Computed values

With HSE06 + SOC, we obtain for holes in Ag2HgSnSe2S2 in Fmm2 a thermoelectric power (TEP) at 900 K with doping of 1e+18 per cubic centimetre of 3 uV/K, a thermoelectric power (TEP) at 900 K with doping of 1e+19 per cubic centimetre of 471 uV/K, a thermoelectric power (TEP) at 900 K with doping of 1e+20 per cubic centimetre of 311 uV/K and a thermoelectric power (TEP) at 900 K with doping of 1e+21 per cubic centimetre of 157 uV/K.